Calculated properties

Calculations on LiCa2AgP2 (space group P-6m2) with SOGGA11 yield a V/N of 21.2 Å3/atom.